We ran r²SCAN on a (110)-oriented surface of Ta<sub>11</sub>RuSi<sub>24</sub> (C2) and found that its surface energy γ is 2.1 J/m².